First-principles data

At the hybrid DFT (HSE06) level, a pair made of Ti substituting for Al and Ge substituting for Al in wurtzite aluminum nitride (charge -1, spin 1/2, about Cs symmetry, nucleus: Al with 4 N at 1.86 to 1.90 Å, 3.32 Å from the atom with the most spin, mean of 2 alike) (remark: the isotropic part lacks core polarization) shows an isotropic ²⁷Al hyperfine coupling a of 15.0 MHz and an axial ²⁷Al hyperfine coupling b (A∥ = a + 2b) of 1.19 MHz.

At the PBEsol on HSE06 geometries level, Mn substituting for Al in sapphire (alumina) (charge -1, spin 5/2, about C3 symmetry, nucleus: Al with 6 O at 1.80 to 2.00 Å, 3.16 Å from the atom with the most spin, mean of 3 alike) (remark: the isotropic part lacks core polarization) shows an isotropic ²⁷Al hyperfine coupling a of 1.88 MHz and an axial ²⁷Al hyperfine coupling b (A∥ = a + 2b) of 0.63 MHz.